First-principles data

Calculations on GaB2NSb2 (space group P3m1) with PET-OMAD-S (machine-learned potential) yield a bulk modulus B0 of 101 GPa.

Experimentally, ZnGa2O4 (spinel, Fd-3m) has a bulk modulus of 233 GPa. With MACE-MPA-0 (machine-learned potential), we obtain for zinc gallium oxide (space group Imma) a bulk modulus B0 of 173 GPa.

Calculations on SrRhNiGa2 (space group I-4m2) with HSE yield a bulk modulus B0 of 70 GPa.

With PET-OMAD-S (machine-learned potential), we obtain for CsCl-type ScAl a bulk modulus B0 of 74 GPa.

With r²SCAN, we obtain for TaSi2C3 (space group P3m1) a bulk modulus B0 of 216 GPa.

With PET-OMAD-S (machine-learned potential), we obtain for ordered Mg0.25Cd0.25Zn0.5S0.75Se0.25 (space group Cm) a bulk modulus B0 of 63 GPa.

Calculations on CdAlBiSe (space group R3m) with GGA-PBEsol yield a bulk modulus B0 of 46 GPa.

Calculations on Ti3Co2Cu3 (space group P-62m) with PET-OMat-S (machine-learned potential) yield a bulk modulus B0 of 141 GPa.

With BEEF-vdW, we obtain for Nb2VMo (space group Fm-3m) a bulk modulus B0 of 192 GPa.

Calculations on MoCu2 (space group I4/mmm) with HSE yield a bulk modulus B0 of 182 GPa.

Calculations on ordered Hf0.5Zr0.5RuP (space group P-4m2) with PET-OMAD-S (machine-learned potential) yield a bulk modulus B0 of 158 GPa.

With PET-OMat-S (machine-learned potential), we obtain for In2GaAl3As4Sb2 (space group Cm) a bulk modulus B0 of 51 GPa.

With MACE-MPA-0 (machine-learned potential), we obtain for AuZn4 (space group I4/mmm) a bulk modulus B0 of 80 GPa.

With HSEsol, we obtain for Y2SiS (space group P4/mmm) a bulk modulus B0 of 85 GPa.

Calculations on SnGe4Si7 (space group P3m1) with GFN1-xTB (tight binding) yield a bulk modulus B0 of 76 GPa.

With HISS, we obtain for Ba2IrZnN (space group P4/mmm) a bulk modulus B0 of 64 GPa.